DFT results

amorphous InGaZnO4 of low density (5.24 g/cm³), O atom (of a hydroxyl; neighbours Zn at 1.99 Å (which has 4 O), In at 2.19 Å (4 O); H at 0.968 Å; 0.97 Å from the defect) at interstitial H (charge -1; as a hydroxyl; nearest metals In at 2.6 Å, Zn at 2.6 Å, Ga at 3.0 Å, Ga at 3.0 Å and Ga at 3.1 Å) | LAK on r2SCAN geometries (remark: such values missed their lab check; a learned potential made the glass; metals trap two of the electrons, and in HSE06 such forms are almost never as stable as charge +1) | quadrupole coupling C_Q of ¹⁷O -6.82 MHz | field-gradient asymmetry η 0.57